Simulation summary

IrFe2 [I4/mmm] was studied in r²SCAN, where its bulk modulus equals 221 GPa.
TlKS [P21/m] was studied in r2SCAN+rVV10, where its net moment equals 0.0 μB/atom.
SnZn2SiP4 [I-4] was studied in r²SCAN, where its net moment equals 0.0 μB/atom.
Within r²SCAN, a (102)-oriented surface of Mo2ThSi2C [P4/mmm] is found to have a work function of 4.0 eV.
Within r2SCAN+U+rVV10, Fe19Si12O48 [P-1] is found to have a bulk modulus of 136 GPa.
Within r²SCAN, Hf2ZnC [P63/mmc] is found to have a shear modulus of 79 GPa and a Young's modulus of 198 GPa.
rock-salt BaO [Fm-3m] was studied in HSE06, where its calculated band gap equals 3.3 eV. Experimentally, it has a band gap of 3.8 eV (cubic, 300 K).
Within derived from diffusion Monte Carlo on cohesion (with LDA's fixed nodes) and from the RPA on formation and cohesion (on r2SCAN's orbitals), Ba2(CN2)Cl2 [C2/m] is found to have a shortfall of the RPA's cohesive energy of 0.22 eV per atom.
Within PBE0, Mn5O8 [C2/m] is found to have a net moment of 0.0 μB/atom.
A (211)-oriented surface of Mo3B2 [P4/mbm] was studied in r²SCAN, where its surface energy equals 2.9 J/m2.
Within r2SCAN+rVV10, a (201)-oriented surface of SnNiTm [Pnma] (without spin polarization) is found to have a work function of 3.8 eV.
The (100) surface of MnRh [Pm-3m] was studied in r²SCAN, where its surface energy equals 2.1 J/m2.
MnK2O4 [Pnma] was studied in r2SCAN+U, where its energy of formation equals -1.7 eV/atom. As measured, it has a formation enthalpy of -1180 kJ/mol (orthorhombic).
Within r2SCAN+U, MoLaO4 [C2/c] is found to have a net moment of 0.0 μB/atom.
ordered GeSe0.75S0.25 [P-1] was studied in r2SCAN+rVV10, where its net moment equals 0.0 μB/atom.
MgNi2O4 [I41/amd] was studied in HSE06 (remark: the magnetic order is undecided), where its net moment equals 0.3 μB/atom.
C2S4O6F4 [P21/c] was studied in r2SCAN+rVV10, where its density equals 2.42 g/cm³, its energy above competing phases equals 517 meV/atom and its cohesive energy equals 3.82 eV/atom.
MnCa2F6 [P42/mnm] was studied in r2SCAN+U, where its volume equals 15 Å³/atom.
Within r²SCAN, RhMg2BaH8 [P-3m1] (remark: the crystal is unstable) is found to have an energy to give off H2 of -1.13 eV per molecule.
Within HSE06, ilmenite TiFeO3 is found to have a net moment of 0.0 μB/atom.
Within derived from the RPA on the volume (on r2SCAN's orbitals), HfScSi2 [P21/m] is found to have a density by the RPA of 6.71 g/cm³.
In5CoEr [P4/mmm] was studied in anisotropic Eliashberg theory in r2SCAN, where its superconducting temperature by anisotropic Eliashberg theory in r2SCAN equals 0.0 K.
B6As [R-3m] was studied in AMSET (on r2SCAN's bands), where its mobility of electrons in the cell equals 970.3 cm²/(V s) and its mobility of holes in the cell equals 386.3 cm²/(V s).
Within HSE06, AlSrSi5O2N7 [P1] is found to have a bulk modulus in HSE06 of 151.8 GPa, a shear modulus in HSE06 of 74 GPa and a Young's modulus in HSE06 of 191 GPa.